[PET-OMAD-S (machine-learned potential)] Be3Hg3SeTe5 (P3m1): formation energy per atom = -0.20 eV/atom